Calculated properties

sulvanite-type copper vanadium telluride [P-43m, No. 215], temperature: 300
functional: r²SCAN+rVV10
lattice thermal conductivity in its best direction at 300 K by the Boltzmann equation in r2SCAN: 6.90 W/(m K)
mean lattice thermal conductivity with one isotope of each element at 300 K by the Boltzmann equation in r2SCAN: 7.04 W/(m K)
share of the heat-carrying phonons' scattering that is by four-phonon collisions at 300 K by the Boltzmann equation in r2SCAN: 12.0 %
free path beyond which half of the heat is carried at 300 K by the Boltzmann equation in r2SCAN: 108.4 nm
lattice thermal conductivity along a at 300 K by the Boltzmann equation in r2SCAN: 6.90 W/(m K)
lattice thermal conductivity along b at 300 K by the Boltzmann equation in r2SCAN: 6.90 W/(m K)

SrCaPbSe3 [I4mm], temperature: 300
functional: r²SCAN+rVV10
lattice thermal conductivity in its best direction at 300 K by the Boltzmann equation in r2SCAN: 3.96 W/(m K)
mean lattice thermal conductivity with one isotope of each element at 300 K by the Boltzmann equation in r2SCAN: 3.32 W/(m K)
share of the heat-carrying phonons' scattering that is by four-phonon collisions at 300 K by the Boltzmann equation in r2SCAN: 14.2 %
free path beyond which half of the heat is carried at 300 K by the Boltzmann equation in r2SCAN: 15.9 nm
lattice thermal conductivity along a at 300 K by the Boltzmann equation in r2SCAN: 3.96 W/(m K)
lattice thermal conductivity along b at 300 K by the Boltzmann equation in r2SCAN: 3.96 W/(m K)

rhombohedral germanium monotelluride, temperature: 300
functional: r²SCAN+rVV10
lattice thermal conductivity in its best direction at 300 K by the Boltzmann equation in r2SCAN: 4.45 W/(m K)
mean lattice thermal conductivity with one isotope of each element at 300 K by the Boltzmann equation in r2SCAN: 3.98 W/(m K)
share of the heat-carrying phonons' scattering that is by four-phonon collisions at 300 K by the Boltzmann equation in r2SCAN: 14.0 %
free path beyond which half of the heat is carried at 300 K by the Boltzmann equation in r2SCAN: 13.4 nm
lattice thermal conductivity along a at 300 K by the Boltzmann equation in r2SCAN: 4.45 W/(m K)
lattice thermal conductivity along b at 300 K by the Boltzmann equation in r2SCAN: 4.45 W/(m K)
expt.: thermal conductivity = 4.4 W/(m K)

K₂AuAl₃Te₆ [C2/c, No. 15], temperature: 300
functional: DFT (r2SCAN)
lattice thermal conductivity in its best direction at 300 K by the Boltzmann equation in r2SCAN: 0.48 W/(m K)
mean lattice thermal conductivity with one isotope of each element at 300 K by the Boltzmann equation in r2SCAN: 0.38 W/(m K)
share of the heat-carrying phonons' scattering that is by four-phonon collisions at 300 K by the Boltzmann equation in r2SCAN: 18.2 %
free path beyond which half of the heat is carried at 300 K by the Boltzmann equation in r2SCAN: 22.0 nm
lattice thermal conductivity along a at 300 K by the Boltzmann equation in r2SCAN: 0.48 W/(m K)
lattice thermal conductivity along b at 300 K by the Boltzmann equation in r2SCAN: 0.42 W/(m K)